DFT results

Within r2SCANh, Sr2HfZrSe2S4 (P21/m) is found to have a volume of 24.1 Å³/atom. Within DFT-r2SCAN, orthorhombic Be<sub>6</sub>SiO<sub>8</sub> (Pmn2<sub>1</sub>) is found to have a lattice thermal conductivity along a at 300 K by the Boltzmann equation in r2SCAN of 74.16 W/(m K), a lattice thermal conductivity along b at 300 K by the Boltzmann equation in r2SCAN of 55.30 W/(m K), a lattice thermal conductivity along c at 300 K by the Boltzmann equation in r2SCAN of 108.01 W/(m K), a free path beyond which half of the heat is carried at 300 K by the Boltzmann equation in r2SCAN of 147.4 nm, a mean lattice thermal conductivity with one isotope of each element at 300 K by the Boltzmann equation in r2SCAN of 81.94 W/(m K) and a share of the heat-carrying phonons' scattering that is by four-phonon collisions at 300 K by the Boltzmann equation in r2SCAN of 2.0 %. monoclinic SnTi<sub>2</sub>HfO<sub>7</sub> (Cm) was studied in DFT-r2SCAN, where its volume equals 12.6 Å³/atom. TlAgS (Pbca) (temperature: 300) was studied in Boltzmann equation in PET-MAD, on a structure that the potential relaxed and DFT didn't, where its mean width of the phonons, as a share of their frequency, at 300 K by the Boltzmann equation in a learned potential equals 11.50 %. orthorhombic GeB<sub>4</sub>O<sub>7</sub> (Pmn2<sub>1</sub>) was studied in G0W0 with spin-orbit coupling, where its computed band gap equals 6.81 eV. rhombohedral NbAgS<sub>2</sub> (R3m) was studied in r2SCAN+rVV10, where its density equals 6.09 g/cm³, its energy above competing phases equals 24 meV/atom and its cohesive energy equals 4.93 eV/atom. Within DFT-r2SCAN, rhombohedral Zn<sub>15</sub>Mg<sub>2</sub>K<sub>2</sub> (R-3m) is found to have a volume of 17.4 Å³/atom. Within DFT-r2SCAN, a (10-1) slab of monoclinic Sc<sub>3</sub>TlTe<sub>5</sub> (C2/m) is found to have a surface energy of 0.35 J/m2. Within DFT-PBEsol, C14 Laves phase Tc<sub>2</sub>Sc is found to have a resistivity at 300 K of a square wire 8 nm wide of 73.4 μΩ cm. Within r2SCAN+rVV10, a (010) slab of monoclinic In<sub>2</sub>ZnGeN<sub>4</sub> (Pc) is found to have an ionization potential of 5.31 eV. Within DD-r2SCANH with spin-orbit coupling, Ca4CoHf5Ti5TaO28 (P1) is found to have a computed band gap of 4.93 eV. A (11-2) slab of monoclinic Ga<sub>2</sub>ZnCuBa<sub>8</sub>N<sub>8</sub> (C2/m) was studied in r2SCAN+rVV10, where its surface energy equals 0.67 J/m2. Within DFT-r2SCAN, BiGeTe3 (R-3) is found to have a shear modulus of 10 GPa and a Young's modulus of 25 GPa. Within DFT-r2SCAN, stannite Cu2ZnSiTe4 (I-42m) (temperature: 300) is found to have a lattice thermal conductivity along c at 300 K by the Boltzmann equation in r2SCAN of 7.35 W/(m K). Within DFT-r2SCAN, tetragonal LiPo<sub>4</sub>Te<sub>3</sub> (P4/nmm) is found to have a contrast of the reflectance between polarisations at 633 nm of 8 points. Within DFT-r2SCAN, orthorhombic Hf<sub>2</sub>MgYN<sub>4</sub> (Imma) is found to have a width of the clear window above the lowest plasmon of 1.14 eV, a width of the hyperbolic range of photon energy of 0.00 eV, a chroma C* of 28, a lightness L* of 31, a redness a* of 6 and a yellowness b* of -27.